1. SnSi₃Ge₄ in No. 38, +2.4% biaxial strain parallel to (001): PET-OMAD-S (machine-learned potential) E(ε) − E(0) 7.954 meV atom⁻¹, mean in-plane normal stress in the tension-positive convention 2.285 GPa
2. open-framework Si (Si24), -3.6% [010] uniaxial strain: Tersoff (force field) E(ε) − E(0) 10.64 meV atom⁻¹, σ (uniaxial, tension positive) -4.174 GPa
3. Cd₃Mg₄O₇ in No. 44, -1% [010] uniaxial strain: mBJ hole effective mass (harmonic mean over directions) 1.779 m_0
4. MoSeTe in No. 160, -1.2% biaxial strain parallel to (0001): GW (G0W0 from PBEsol) computed energy band gap 0.90 eV
5. GeSb₂Te₄ in No. 160: rev-vdW-DF2 computed energy band gap 0.24 eV
6. Pb₂TiSnO₆ in No. 38: MACE-MPA-0 (machine-learned potential) wavenumber of the lowest-lying optical phonon at the Brillouin zone centre (negative if imaginary) -70.38 cm⁻¹
7. body-centered cubic Ni: DFT (PBE) D_calc 8.885 g cm⁻³, average nearest-neighbor distance 2.424 Å, lattice parameter a 2.799 Å, shortest interatomic distance involving Ni 2.424 Å; vs measured: Ni (bcc, Im-3m): a = 2.82 Å (film, for GaAs(001), epitaxial on GaAs(001), grown at 170 K); Ni (cubic, Fm-3m): density = 8.9 g/cm³ (293 K)
8. WSiC₂ in No. 6: SevenNet-l3i5 (machine-learned potential) ΔE_f 0.23 eV/atom